amorphous InGaZnO4 (a-InGaZnO4), O atom (bonded to 2 In and 1 Zn; 3.25 Å from the defect) at an O vacancy (charge 0; the missing O was bonded to 2 In, 1 Ga and 1 Zn; nearest metals Ga at 1.4 Å, In at 2.0 Å, Zn at 2.5 Å, In at 2.7 Å and Zn at 3.2 Å) / r²SCAN (remark: not checked against measurements; a learned potential made the glass; with the core hole its sign may differ) / initial-state O 1s core-level shift (CLS) from the mean O binding energy in the defect-free film: -0.27 eV / change in the atom's initial-state O 1s binding energy on introducing the defect: 0.02 eV